Simulation summary

| Crystal | System | Theory | Remark | ¹¹⁵In C_Q [MHz] |
|---|---|---|---|---|
| a-InGaZnO₄ at a low density of 5.24 g/cm³ | In atom (bonded to 6 O; 3.58 Å from the defect) at an O vacancy holding one H (charge +1; as H on metal; the missing O was bonded to 2 In and 1 Ga; nearest metals In at 2.0 Å, Ga at 2.0 Å, In at 2.1 Å, Ga at 3.0 Å and In at 3.5 Å) | HSE06 on r2SCAN geometries | such values missed their lab check, which had only other elements; a learned potential made the glass | 281 |